Calculated properties

Formula  Symmetry  Case  Functional  Remark  Total energy minus that of the P3m1 configuration in which 25% of pairs are unlike [meV atom⁻¹]
GeSiC2  P3m1  P3m1 order with 38% unlike pairs  GFN1-xTB (tight binding)  -  -5.375
TiSiC2  P63mc  P3m1 atomic arrangement with 50% mixed pairs  PBEsol  doubtful: it includes the strain energy of another functional's geometry  43.77
HgZnSe2  P63mc  P3m1 order with 50% unlike pairs  PET-OMAD-S+D3(BJ) (machine-learned potential)  -  -0.430